Simulation summary

Formula & Case & Theory & Remark & +3/+1 CTL referenced to the VBM of amorphous In$_2$O$_3$ [eV] & +1/-1 CTL referenced to the VBM of amorphous In$_2$O$_3$ [eV] \\
\hline
N-decorated O vacancy near the interface of amorphous HfO$_2$ on amorphous In$_2$O$_3$ & 5.4 Å into the amorphous HfO2 from interface 1 & TASK & one site in one model; includes a wider rearrangement of the stack; the same calculation in HSE06 missed its lab check & 1.01 & 1.17 \\